First-principles data

Cu$_2$Au$_3$Ge (1 1 0) (P4/mmm), 4.4 Å film; HSE12+SOC; WF: 4.7 eV
Sc2AsSb (R-3m), (11-20) surface, 7.9 Å film; r²SCAN; WF: 4.2 eV
PdRh (10$\bar{1}$1) (P$\bar{3}$m1), 9.1 Å film; r²SCAN; WF: 4.8 eV
PtTi$_2$, (100)-oriented film, about 8 Å thick, with Rh for the outermost Pt; GGA-PBEsol; WF: 3.7 eV